crystal  space group  functional  cell volume per atom [Å3/atom]
tetragonal Ru₂NiGa₃  P4/mmm, #123  OFR2  12.9